Simulation summary

The initial uptake of HfCl4 after the inhibitor benzaldehyde (100 Pa; a full layer wherever it stays) on pristine Ru(0001) compared to a-HfO2 with a surface OH density of 6.7 per nm² (precursor partial pressure 10 Pa) was studied in transition-state theory on r²SCAN+rVV10 (no better than guessing on published processes) (remark: this method missed its lab check on sticking probabilities; first steps on ideal surfaces, not a film's selectivity; one patch of a glass that a learned potential made; the limits are for a further step that takes 1 s or no time; this approach missed its lab check on selectivity; uptake on HfO2 may be too high; uptake on Ru(0001) may be too high), where its lower bound on log10(r_uptake on Ru(0001) / r_uptake on HfO2) at 150 °C equals -2.8, its lower bound on log10(r_uptake on Ru(0001) / r_uptake on HfO2) at 250 °C equals -4.7, its lower bound on log10(r_uptake on Ru(0001) / r_uptake on HfO2) at 350 °C equals -6.7, its upper limit of log10(R_Ru(0001)/R_HfO2) for uptake at 150 °C equals 0.0, its upper limit of log10(R_Ru(0001)/R_HfO2) for uptake at 250 °C equals -3.1 and its upper limit of log10(R_Ru(0001)/R_HfO2) for uptake at 350 °C equals -3.3.